{"compound": "tetragonal Y5Sc4In4", "space_group": "I4/m", "system": "(101) face, 4.4 Å film", "method": "DFT (PBEsol)", "surface formation energy [J/m2]": 1.30}
{"compound": "Hf3ZrBi2As2", "space_group": "P3m1", "system": "(11-20) surface, 9.8 Å film", "method": "DFT (PBEsol)", "E_vac − E_F [eV]": 4.03}